At the DFT (r2SCAN) level, Fe3CoPd2 (P4/mmm, #123) shows a magnetic moment per atom of 1.98 Bohr magnetons per atom.